Computed values

Task: estimate the optB88-vdW//rev-vdW-DF2 result for the reaction Rh(CH2CHCHCH2)(Cp)* → Rh(CH2CHCHCH2)* + (Cp)* on Rh(211) precovered with 11.2 H per nm² (1.78 nm² cell) (remark: the same calculation in rev-vdW-DF2 missed its lab check on clean surfaces' barriers).
Answer: activation energy (E$_a$) relative to the adsorbed reactant state 0.29 eV and transition-state energy relative to the gas-phase reactant -2.38 eV

Task: estimate the rev-vdW-DF2 result for CCCHC(C)O* → CCCHCC* + O* on Al/Cu-terminated θ-CuAl$_2$(101) (remark: this method missed its lab check; the surface itself rearranges; a much lower path may exist).
Answer: activation energy (E$_a$) relative to the adsorbed reactant state 1.23 eV